Task: estimate the r2SCAN+U and HSE06 result for monoclinic Li₂CrF₆ in #14.
Answer: ε(0) 7.4

Q: What does r²SCAN give for cubic Ba₂GaNbO₆ in #225?
A: The ε(0) is 33.1.

Task: estimate the r2SCAN+U and HSE06 result for rhombohedral BaV(BO₃)₂ in #148.
Answer: ε(0) 15.4

Q: What does r2SCAN+U and HSE06 give for orthorhombic YNi(SO₄)(OH)₃ in #62?
A: The ε(0) is 8.2.

Task: estimate the r2SCAN and r2SCAN+rVV10 result for monoclinic InGaTe₃ in #9.
Answer: ε(0) 13.3

Q: What does r²SCAN give for orthorhombic Sr₂CeO₄ in #55?
A: The ε(0) is 15.2.

Q: What does r²SCAN give for rhombohedral BiAlO₃ in #160?
A: The ε(0) is 36.2.
As measured, BiAlO3 (rhombohedral, R3c) has a static permittivity of 94.2 (ceramic, 298 K).

Task: estimate the r2SCAN+U and HSE06 result for Cr2WF8 in P-1.
Answer: ε(0) 7.7